PBEsol run on Cu2CdIn2Se3S2 (Cm, monoclinic) finished: incompressibility = 65 GPa